Calculated properties

Calculations on an O atom (neighbours Ga at 1.81 Å (which has 4 O), In at 2.08 Å (6 O), In at 2.17 Å (5 O)) in amorphous In-Ga-Zn-O (In:Ga:Zn = 3:1:1) (defect-free, melt-quenched sample 4) with HSE06 ΔSCF on r2SCAN geometries (remark: not checked against measurements; a learned potential made the glass) yield an O 1s chemical shift in binding energy, referenced to the average of all O sites in the defect-free film of -0.11 eV. Calculations on polar orthorhombic (Pca21) ZrO2 (clamped to the polar phase's (001) plane at 0% biaxial strain, in its own lowest orientation) with HSE06 on r2SCAN+rVV10 geometries (remark: not checked against measurements) yield a relative energy with respect to the ferroelectric Pca2_1 film of 0.0 meV per formula unit.